When the C_i-Mg_Si associate in 4H-SiC (P63mc) (on the quasi-cubic site of Si, net spin 1 μB at charge +1 and 0 μB at charge 0, in a metastable form at charge +1) is calculated with DD-r2SCAN (remark: such barriers missed their lab check, and real ones can be far lower), the Marcus capture barrier (hole capture at charge 0) is 0.00 eV.